Simulation summary

| Formula | Space group | Case | Method | Remark | Result |
|---|---|---|---|---|---|
| polar orthorhombic (Pca21) Hf0.75Zr0.25O2 with La on 12.5% of the cation sites and compensating vacancies on 3.12% of the O sites | - | stress-free, one quasi-random Hf21Zr7La4O62 cell, uniform polarization reversal with the polar and spacer layers swapping roles | GGA-PBEsol | the same calculation in r2SCAN+rVV10 missed its lab check; real films switch at far lower fields | theoretical intrinsic coercivity from the steepest slope of the polarization-reversal path, forward 30.1 MV/cm; intrinsic Ec from the steepest slope of the path (backward) 3.1 MV/cm |
| Si(100)-(2×1)-H phase with all dimers doubly occupied as H–Si–Si–H | - | band of the Si-H stretch of SiH bonded to three Si (4 modes per cell) at the reacting site after the step Si-H* + Ru(EtCp)(dmpd) → Si-Ru(EtCp)* + Hdmpd (dmpd = 2,4-dimethylpentadienyl), 1.2 nm² cell | r2SCAN+rVV10 | the product may have lower forms | mean harmonic wavenumber weighted by IR intensity 2131 cm⁻¹; anharmonic wavenumber estimated from a Morse potential 2050 cm⁻¹; harmonic frequency of the deuterated isotopologue (D replacing H) 1533 cm⁻¹ |
| a-In-Ga-O (cation ratio In:Ga = 3:1) | - | O atom (bonded to 2 In and 1 Ga at 1.85 to 2.14 Å), defect-free, quenched sample 5 | LAK on r2SCAN geometries | such values missed their lab check; a learned potential made the glass | C_Q(¹⁷O) 5.30 MHz |
| the gas-phase addition MoO2(acac)2 + NH3 → Mo(NH2O)(acac)2(OH) | - | acac: acetylacetonate | ωB97X-D3(BJ) | - | entropy of activation at 298 K and 1 bar relative to the separated reactants on the triplet path -139.8 J/(mol K); zero-point energy contribution to the activation enthalpy relative to the separated reactants on the triplet pathway 6.0 kJ/mol |
| NbC | Fm-3m | interstitial Li | RPBE on r2SCAN geometries | not checked against measurements; the ideal crystal is unstable in this method | dissolution energy of Li, referenced to bulk Li 3.89 eV |
| gas-phase dissociation SbMe2(tBu) → SbMe(tBu) + CH3 | - | - | r2SCAN-D4//ωB97X-D3(BJ) | not checked against measurements | BDE(0 K) 2.30 eV |
| GaN(0001), with H on three in four of the top Ga atoms | - | recoil ejection of H from the surface, kick along the outward normal to the H atom, which has 1 H-Ga bond to the surface and is outermost, 1.05 nm² cell at 0 K, one trajectory after a recoil of 3.63 eV | r2SCAN molecular dynamics | - | sphere-integrated magnetic moment on the H after 2.15 fs 0.00 Bohr magnetons; sphere-integrated magnetic moment on the H after 4.93 fs 0.00 Bohr magnetons; sphere-integrated magnetic moment on the H after 9.04 fs 0.31 Bohr magnetons; sphere-integrated magnetic moment on the H after 13.83 fs 0.34 Bohr magnetons |
| gaseous GaI | - | name: gallium monoiodide | binary-encounter-Bethe (BEB) theory on G0W0 levels//ωB97X-D3(BJ) | not checked against measurements | total electron ionization cross section at 10 eV 0.355 Å²; total electron ionization cross section at 12 eV 1.71 Å²; total electron ionization cross section at 15 eV 3.58 Å²; total electron ionization cross section at 20 eV 5.89 Å²; total electron ionization cross section at 30 eV 8.32 Å²; total electron ionization cross section at 50 eV 9.53 Å² |
| AlH(CH3)2(ads) → Al(CH3)2(ads) + H(ads) on Al3Ta(110) (Al termination, Al precoverage 17.2 nm⁻²) | - | 1.4 nm² cell | r2SCAN+rVV10//rev-vdW-DF2 | this method puts whole depositions too far uphill | reaction energy at infinite separation of the adsorbed species -0.12 eV |
| free-standing HfO2 slab (parent phase: polar orthorhombic Pca21, orientation: (101), cation layers: 8) | - | polar axis c, at -1.5% biaxial strain, bare | r2SCAN+rVV10 | not checked against measurements; it may have no barrier to the lower form; only metastable | ratio of mid-film to bulk polar displacement along the bulk polar direction 62 %; magnitude of the in-plane cation–anion polar displacement at the film center 0.198 Å; mid-film polar displacement δz (cations relative to anions, z toward the positive face) 0.069 Å |
| the aqueous cleavage of the B-O bond of B(OH)F-OSi(OH)3 (a cluster model of borosilicate glass) by H3PO4 with H3O⁺ | - | 3 further explicit waters, etchant at 1 mol/L, its parts already together, associative path | r2SCAN-D4/SMD//B3LYP-D4 | this method missed its lab check | G_rel of the reactant complex (RC) at 25 °C, with the infinitely separated reactants set to zero 18.1 kJ/mol; activation free energy from the separated reactants to the first transition state (B–O bond formation) at 25 °C 35.4 kJ/mol; ΔG(INT) vs. separated reactants (adduct, 25 °C) 13.0 kJ/mol; Gibbs free energy ΔG at 25 °C of the second transition state, in which the B–O bond breaks and H is transferred, referenced to infinitely separated reactants 50.6 kJ/mol; relative Gibbs energy of the post-reaction complex (25 °C, separated reactants as zero) 33.1 kJ/mol |
| clean cubic TaN(100) in a distorted geometry | - | surface Ta atom (bonded to 5 N, and to O of the adsorbate; 0.4 Å below the adsorbate-free surface's top heavy atom) beside reacted SiMe3(OMe) (split into C3H9Si (on N) and CH3O (on Ta)), coverage 0.65 per nm² | r2SCAN ΔSCF on r2SCAN+rVV10 geometries | its lab check passed, but had no case like this; the thin slab distorts; the surface is metastable, as it has a lower form; the slab is probably too thin, so it may be 0.4 eV off; its calibration, in a metal, may not carry over; other products may be lower | Ta 4f7/2 BE (vs. EF, one-point calibration to experiment) 24.26 eV |
| surface reaction HCOOH_ads → HCO_ads + OH_ads on Mo(110) with an O precoverage of 6.2 × 10¹⁴ atoms/cm² | - | 1.12 nm² cell | optB88-vdW//rev-vdW-DF2 | the same calculation in rev-vdW-DF2 missed its lab check on clean surfaces' barriers; the layer rearranges into a higher form than its reference, and a lower one may exist; any barrier to entering the layer is left out | transition-state energy referenced to the vapour-phase reactant -0.96 eV |
| HfHCl2 on the mixed hafnium/nitrogen-terminated HfN (100) surface | - | - | rev-vdW-DF2 | this method missed its lab check | ΔEf (vs. Hf(s), HCl(g), H2(g)) -4.97 eV |
| hydroxylated MgO(111), with 13.1 bridging OH per nm² | - | recoil ejection of Mg from the surface, kick along the outward normal to the Mg atom, which has 6 Mg-O bonds to the surface and lies 2.02 Å below the highest atom, 0.91 nm² cell at 0 K, one trajectory after a recoil of 22.13 eV | r2SCAN molecular dynamics | - | PE gain (t = 4.12 fs) 1.59 eV; PE gain (t = 8.49 fs) 3.81 eV; PE gain (t = 12.36 fs) 3.86 eV; PE gain (t = 17.23 fs) 3.98 eV; PE gain (t = 21.49 fs) 5.76 eV; PE gain (t = 27.23 fs) 9.90 eV |
| InGaZnO4 (amorphous) | - | O vacancy holding one H (charge 0; as H on metal; the missing O was bonded to 2 Ga and 2 Zn; nearest metals Zn at 1.7 Å, Zn at 2.0 Å, Ga at 2.2 Å, Ga at 2.4 Å and Zn at 3.4 Å) | LAK on r2SCAN geometries | not checked against measurements; a learned potential made the glass; this form is never the stable one in HSE06 | rms EPR linewidth ΔB_rms (whole pattern, In, Ga and H hyperfine structure) 136.5 mT; square root of the second central moment of the full EPR spectrum due to In, Ga and H hyperfine interactions without the nucleus contributing most 26.8 mT; spin delocalization (participation ratio, fraction of the ~170-atom cell) 0.053 |